Task: estimate the r2SCAN+rVV10 result for AgCs$_{2}$Pd$_{2}$ [No. 166].
Answer: formation energy from the elements -0.02 eV per atom

Q: What does HSE06+D3 give for Cl$_{2}$SiY$_{2}$ [No. 166]?
A: The formation energy from the elements is -1.82 eV per atom.

Q: What does r2SCAN+rVV10 give for Laves phase Bi$_{2}$Cs?
A: The formation energy from the elements is -0.40 eV per atom.

Task: estimate the r2SCAN+rVV10 result for Bi2OS2 [P4/nmm].
Answer: formation energy from the elements -0.79 eV per atom